Computed values

## non-crystalline SiO2 of normal mass density from a bond-switching simulation, reaction Si-O + H2O → Si-OH + H-O of one molecule with one Si-O bond, attack at the Si of one SiO4 unit, 1.6 Å bond taken as typical, leaving O shared by 2 Si with a bridging angle of 156°
r²SCAN on r²SCAN+rVV10 geometries results
remark: barely checked against measurements; the glass is a bond-switching model; probably about 0.2 eV too low, to judge by coupled cluster on molecules
transition-state energy relative to the gas-phase molecule and pristine glass: 1.74 eV
transition-state energy above the molecule's lowest state beside the bond: 2.10 eV

## amorphous Al2O3 film surface with an areal OH density of 7.2/nm², reaction O-[C2H6ClSi]* + MoCl5 → O-MoCl4* + [C2H6ClSi]Cl at a full inhibitor layer of dichlorodimethylsilane (bound by SiMe2Cl2 + H* → SiC2H6Cl* + HCl; 3.6 per nm²), A = 1.11 nm² per cell
HSE06-D3(BJ)//r²SCAN+rVV10 results
remark: not checked against measurements; from a constrained structure, not a true saddle; one patch of a glass that a learned potential made; the slab has a lower form
apparent activation energy relative to the separated reactants: 2.88 eV
energy barrier with respect to the adsorbed state: 3.52 eV

## amorphous Si3N4 with 4.3 NH2 and 4.3 NH per nm², reaction N-H* + Ru(EtCp)(NC4H4) → N-Ru(EtCp)* + pyrrole (Ru(EtCp)(NC4H4) = (ethylcyclopentadienyl)(pyrrolyl)ruthenium) at a full inhibitor layer of acetylacetone (enol) (bound by Hacac + NH2* → C5H7O2* + NH3; 3.4 per nm²), 1.16 nm² cell
rev-vdW-DF2//r²SCAN+rVV10 results
remark: not checked against measurements; from a constrained structure, not a true saddle; its edge-sharing tetrahedra may be unusually reactive; one patch of a glass that a learned potential made; the slab has a lower form
apparent activation energy relative to the separated reactants: 5.23 eV
energy barrier with respect to the adsorbed state: 5.88 eV
inhibitor-induced shift in transition-state energy (inhibited minus uninhibited surface, each at its best site): 4.93 eV

## Ru(0001) (clean surface), reaction [C2H5O]* + Ru(dmbd)(CO)3 → [C2H5O]Ru(dmbd)(CO)2* + CO (Ru(dmbd)(CO)3 = tricarbonyl(2,3-dimethylbutadiene)ruthenium) at a full inhibitor layer of ethanol (bound by EtOH → C2H5O* + ½ H2; 5.7 per nm²), less one molecule per cell,, A = 1.57 nm² per cell
r²SCAN+rVV10 results
remark: not checked against measurements; the top may be a constrained point on the way into the layer
apparent activation energy relative to the separated reactants: 0.57 eV

## W(110) (clean surface), reaction [C2H6N]* + HfCp2Me2 → Me* + [C2H6N]Hf(C5H5)2Me (HfCp2Me2 = bis(cyclopentadienyl)dimethylhafnium) at a full inhibitor layer of bis(dimethylamino)dimethylsilane (bound by SiMe2(NMe2)2 → SiC4H12N* + C2H6N*; 1.3 per nm²), A = 1.48 nm² per cell
rev-vdW-DF2//r²SCAN+rVV10 results
remark: not checked against measurements
apparent activation energy relative to the separated reactants: 1.51 eV
energy barrier with respect to the adsorbed state: 2.14 eV
energy of the adsorbed products relative to the separated reactants: -0.43 eV
reaction energy to the fully separated products, referenced to the separated reactants: 0.28 eV